Simulation summary

Ti3WC4 (P63/mmc); r2SCAN meta-GGA; mass per unit volume 7.69 g/cm3; energy relative to competing phases 14 meV per atom; E<sub>coh</sub> per atom 7.35 eV/atom; N(E<sub>F</sub>) 0.11 per eV per atom
scheelite-type BaMoO4 (I41/a); r2SCAN meta-GGA; mass per unit volume 4.90 g/cm3; energy relative to competing phases -114 meV per atom; E<sub>coh</sub> per atom 5.91 eV/atom [experiment: density = 4.87 g/cm³ (scheelite, X-ray density, X-ray diffraction)]
sodium metabismuthate (NaBiO<sub>3</sub>) (R-3c, no. 167); r2SCAN meta-GGA; mass per unit volume 6.36 g/cm3; energy relative to competing phases 15 meV per atom; E<sub>coh</sub> per atom 3.64 eV/atom [experiment: NaBiO3 (R-3): density = 6.5 g/cm³ (given as relative density)]
Ta<sub>2</sub>WC<sub>3</sub> (P6<sub>3</sub>mc, no. 186); r2SCAN meta-GGA; mass per unit volume 14.78 g/cm3; energy relative to competing phases 56 meV per atom; E<sub>coh</sub> per atom 8.25 eV/atom; N(E<sub>F</sub>) 0.12 per eV per atom
Na<sub>3</sub>Nb<sub>2</sub>O<sub>4</sub> (P-3m1, no. 164); r²SCAN+rVV10; mass per unit volume 4.71 g/cm3; energy relative to competing phases 84 meV per atom; E<sub>coh</sub> per atom 5.30 eV/atom; N(E<sub>F</sub>) 0.04 per eV per atom
BaPtBi (F-43m, no. 216); r²SCAN+rVV10; mass per unit volume 9.68 g/cm3; energy relative to competing phases 306 meV per atom; E<sub>coh</sub> per atom 4.20 eV/atom; N(E<sub>F</sub>) 1.71 per eV per atom
LiCa6LaTi8O24 (Pm); r2SCAN meta-GGA; mass per unit volume 4.25 g/cm3; E<sub>coh</sub> per atom 6.51 eV/atom
BeIn<sub>15</sub>As<sub>15</sub>Se (Cm, no. 8); HSEsol; mass per unit volume 5.61 g/cm3; energy relative to competing phases 125 meV per atom
Li<sub>2</sub>PtSn (F-43m, no. 216); r²SCAN+rVV10; mass per unit volume 8.78 g/cm3; energy relative to competing phases -59 meV per atom; E<sub>coh</sub> per atom 3.88 eV/atom; N(E<sub>F</sub>) 0.32 per eV per atom
BiAsO<sub>3</sub> (P2<sub>1</sub>/c, no. 14); r²SCAN+D4; mass per unit volume 6.55 g/cm3; energy relative to competing phases 94 meV per atom
Ti6PdZn (Pm-3); r²SCAN+rVV10; mass per unit volume 5.98 g/cm3; energy relative to competing phases 10 meV per atom; E<sub>coh</sub> per atom 4.69 eV/atom; N(E<sub>F</sub>) 1.00 per eV per atom
PdSi<sub>9</sub> (P-3m1, no. 164); r2SCAN meta-GGA; mass per unit volume 3.08 g/cm3; energy relative to competing phases 51 meV per atom; E<sub>coh</sub> per atom 4.66 eV/atom; N(E<sub>F</sub>) 0.07 per eV per atom
monoclinic LiCa3ErO5 (Cc); r2SCAN meta-GGA; mass per unit volume 4.74 g/cm3; energy relative to competing phases 32 meV per atom
alpha-LiAlSi<sub>2</sub>O<sub>6</sub>; r2SCAN meta-GGA; mass per unit volume 3.17 g/cm3; E<sub>coh</sub> per atom 6.18 eV/atom [experiment: density = 3.188 g/cm³ (spodumene, 298 K, X-ray)]
Ta<sub>2</sub>S (P4/ncc, no. 130); r²SCAN+rVV10; mass per unit volume 12.01 g/cm3; energy relative to competing phases 78 meV per atom; E<sub>coh</sub> per atom 7.25 eV/atom; N(E<sub>F</sub>) 0.64 per eV per atom
YAgO2 (R-3m); r2SCAN meta-GGA; mass per unit volume 5.76 g/cm3; energy relative to competing phases -6 meV per atom; E<sub>coh</sub> per atom 5.64 eV/atom
AlZr<sub>3</sub>Ge<sub>2</sub>Te<sub>3</sub> (P3m1, no. 156); r²SCAN+rVV10; mass per unit volume 6.02 g/cm3; energy relative to competing phases 67 meV per atom; E<sub>coh</sub> per atom 4.97 eV/atom; N(E<sub>F</sub>) 0.22 per eV per atom
cubic pyrochlore terbium digermanate; r²SCAN+rVV10; mass per unit volume 7.83 g/cm3; energy relative to competing phases -54 meV per atom
BaSr<sub>16</sub>Bi<sub>7</sub>Sc<sub>7</sub>WO<sub>48</sub> (P-1, no. 2); HSE06 hybrid DFT; mass per unit volume 6.35 g/cm3; energy relative to competing phases 33 meV per atom
Mg<sub>3</sub>BiN (P6<sub>3</sub>/mmc, no. 194); r2SCAN meta-GGA; mass per unit volume 5.66 g/cm3; energy relative to competing phases -16 meV per atom; E<sub>coh</sub> per atom 3.08 eV/atom
Na2MoO4 (Fd-3m); r²SCAN+U+rVV10; mass per unit volume 3.73 g/cm3; energy relative to competing phases -97 meV per atom [experiment: density = 3.6 g/cm³ (cubic, H1_1 type)]
La<sub>7</sub>Ni<sub>8</sub>ScO<sub>16</sub>(O<sub>2</sub>)<sub>8</sub> (P1, no. 1); r²SCAN+U; mass per unit volume 5.49 g/cm3; energy relative to competing phases 196 meV per atom
ScNi<sub>4</sub>As<sub>2</sub> (R-3m, no. 166); r2SCAN meta-GGA; mass per unit volume 7.62 g/cm3; energy relative to competing phases 86 meV per atom; E<sub>coh</sub> per atom 4.58 eV/atom; N(E<sub>F</sub>) 0.61 per eV per atom
Y<sub>2</sub>AsO<sub>2</sub> (P4<sub>2</sub>/mnm, no. 136); r2SCAN meta-GGA; mass per unit volume 4.92 g/cm3; energy relative to competing phases 93 meV per atom; E<sub>coh</sub> per atom 6.33 eV/atom; N(E<sub>F</sub>) 0.13 per eV per atom